Simulation summary

vdW-DF-C09 run on SrLa2P2N6 [P-1], neutral P vacancy, 33-atom cell finished: total spin moment per cell = 1 μB, largest local spin magnetic moment μ_spin = 0.344 μB
r²SCAN+D3(BJ)-ATM run on TaVO4 [P2/c], neutral Ta self-interstitial (Ta(i)), 24-atom cell (remark: doubtful) finished: total spin moment per cell = 7 μB, largest local spin magnetic moment μ_spin = 2.111 μB
BEEF-vdW run on YVO4 [I41/amd], Se substituting for V, 1 in 6 finished: total spin moment per cell = 1.001 μB, largest local spin magnetic moment μ_spin = 0.163 μB
AM05 run on stannite-type copper zinc germanium sulfide, substitutional Ir impurity at the Cu site (Ir(Cu)), 1 in 8 (remark: doubtful: the moment doesn't fit the electron count, so bands are partly filled on this k-mesh) finished: total spin moment per cell = 0.678 μB, largest local spin magnetic moment μ_spin = 0.333 μB
DFT (PBEsol) run on ZnCd2S2Te [P3m1], neutral Cd-site vacancy (V(Cd)) (site 1 of 4), 36-atom cell (remark: doubtful) finished: total spin moment per cell = 0.211 μB, largest local spin magnetic moment μ_spin = 0.025 μB
r²SCAN+D3(BJ)-ATM run on Ta3NaK2O9 [P-3m1], neutral Ta-site vacancy (V(Ta)) (site 1 of 2), 45-atom cell finished: total spin moment per cell = 1 μB, largest local spin magnetic moment μ_spin = 0.164 μB
DFT (PBEsol) run on baddeleyite-type titanium dioxide, substitutional Rh impurity at the Ti site (Rh(Ti)), 1 in 8 finished: total spin moment per cell = 1 μB, largest local spin magnetic moment μ_spin = 0.464 μB
rev-vdW-DF2 run on CdI2-type nickel dioxide, substitutional Br impurity at the O site (Br(O)), 8.33% Br finished: total spin moment per cell = 1 μB, largest local spin magnetic moment μ_spin = 0.194 μB
r2SCAN meta-GGA run on MnCaCl6, neutral Cl-site vacancy (V(Cl)) in a sheet, 32-atom cell finished: total spin moment per cell = 13 μB, largest local spin magnetic moment μ_spin = 3.707 μB
HLE16 run on Ba2CaUO6 [P21/c], neutral Ba-on-U antisite, 40-atom cell finished: total spin moment per cell = 3.997 μB, largest local spin magnetic moment μ_spin = 0.562 μB
r²SCAN+rVV10 run on BaCoP2O7 [P-1], N substituting for O (site 2 of 7), 3.57% N finished: total spin moment per cell = 13 μB, largest local spin magnetic moment μ_spin = 2.787 μB
TM run on Ga6TeSe5 [P3m1], substitutional Fe impurity at the Ga site (Fe(Ga)) (site 1 of 6), 1 in 18 (remark: doubtful: the moment doesn't fit the electron count, so bands are partly filled on this k-mesh) finished: total spin moment per cell = 4.633 μB, largest local spin magnetic moment μ_spin = 3.427 μB
r2SCAN meta-GGA run on thallium arsenic selenide (Tl3AsSe3) [R3m], neutral As-on-Se antisite (As(Se)), 28-atom cell finished: total spin moment per cell = 0.999 μB, largest local spin magnetic moment μ_spin = 0.271 μB
HSE03 run on VTi2ZrN4 [F222], neutral vanadium-site vacancy (v(V)), 32-atom cell (remark: doubtful: the run may have ended in a false, metastable or unconverged electronic or spin state) finished: total spin moment per cell = 2.639 μB
PBE0 run on VTiO4 [Pca2_1], substitutional Fe impurity at the vanadium site (Fe(V)), 1 in 8 finished: total spin moment per cell = 11 μB, largest local spin magnetic moment μ_spin = 4.140 μB
DFT (PBEsol) run on Zn3S2Se [P31m], substitutional Sb impurity at the Zn site (Sb(Zn)) (next to 4 S), 16.7% Sb (remark: doubtful: the cells may be in different spin or electronic states, so their differences needn't come from the stated change) finished: total spin moment per cell = 0.360 μB, largest local spin magnetic moment μ_spin = 0.132 μB
DFT (PBEsol) run on NiCaF6 [R-3], substitutional O impurity at the F site (O(F)), 1 in 24 finished: total spin moment per cell = 1 μB, largest local spin magnetic moment μ_spin = 0.738 μB
r2SCAN meta-GGA run on Ba3NiO4 [R-3c], Cu substituting for Ni, 1 in 4 finished: total spin moment per cell = 7 μB, largest local spin magnetic moment μ_spin = 1.401 μB
optPBE-vdW run on IrMgRbCl6 [P312], neutral F at an interstitial site (F(i)), 27-atom cell finished: total spin moment per cell = 1 μB, largest local spin magnetic moment μ_spin = 0.275 μB
Hartree-Fock run on tetragonal perovskite potassium niobate, substitutional C impurity at the O site (C(O)) (next to 1 Nb), 1 in 18 finished: total spin moment per cell = 2 μB, largest local spin magnetic moment μ_spin = 1.367 μB
rev-vdW-DF2 run on ordered WSe1.5Te0.5 [P3m1], neutral W-site vacancy (V(W)) (site 3 of 4), 36-atom cell (remark: doubtful) finished: total spin moment per cell = 0.320 μB, largest local spin magnetic moment μ_spin = 0.081 μB
PBEsol+SOC run on chalcopyrite MgSiP2 [I-42d], Ni substituting for Si, 1 in 16 finished: total spin moment per cell = 1.996 μB, largest local spin magnetic moment μ_spin = 0.669 μB, largest absolute orbital contribution to an atom's magnetic moment = 0.029 μB
DFT-LDA run on Ga3AlSeTe5 [Cm], Bi substituting for Te (site 2 of 5), 1 in 15 (remark: doubtful) finished: total spin moment per cell = 0.000 μB, largest local spin magnetic moment μ_spin = 0.000 μB
r2SCAN meta-GGA run on InMgCl3 [Pm-3m], neutral Mg-on-In antisite (Mg(In)), 40-atom cell (remark: doubtful: the cell's symmetry or starting geometry may have kept it from a lower structure) finished: total spin moment per cell = 1 μB, largest local spin magnetic moment μ_spin = 0.693 μB